{"formula": "inverse spinel NiFe2O4", "sg": "Imma, No. 74", "experimental value": "NiFe2O4 (inverse spinel, Fd-3m): saturation moment per atom = 0.343 μB (0 K)", "xc": "PBE", "net magnetic moment μ [μB per atom]": 0.28}
{"formula": "Li4BrF3", "sg": "P-62c, No. 190", "xc": "r2SCAN", "theoretical band gap [eV]": 5.98}
{"formula": "NiCr2O6", "sg": "P42/mnm", "xc": "r2SCAN", "formation enthalpy [eV/atom]": -1.72}
{"formula": "Na3MoCl6", "sg": "P-31c, No. 163", "xc": "PBE", "formation enthalpy [eV/atom]": -1.48}